Simulation summary

1. underdense amorphous InGaZnO4 of density 5.24 g/cm³, O atom (bonded to 4 In; to 2 In and 1 Ga without the defect; 2.11 Å from the defect) at an O vacancy holding one H (charge -1; as H on metal; the missing O was bonded to 2 In and 1 Ga; nearest metals In at 1.6 Å, In at 2.0 Å, In at 2.9 Å, In at 3.5 Å and Ga at 3.5 Å): LAK on r2SCAN geometries (remark: such values missed their lab check; a learned potential made the glass; metals trap two of the electrons, and in HSE06 such forms are almost never as stable as charge +1) nuclear quadrupole coupling constant C_Q of ¹⁷O 2.58 MHz